Formula & Functional & Remark & Valence band offset of the bottom layer with respect to the top layer [eV] \\
\hline
bilayer with MoSTe on top of WSeTe & r2SCAN+rVV10 with HSE06 band edges & this method failed a lab check: barrier for holes & 0.080 \\
bilayer with HfSeS on top of MoSi2N4 & r2SCAN+rVV10 with HSE06 band edges & this method failed a lab check: barrier for holes & 0.191 \\